Calculated properties

RuNaB2O6 in P2_1, #4 was studied in r2SCAN, where its energy to sulfide it with H2S equals -3.25 eV per H₂S.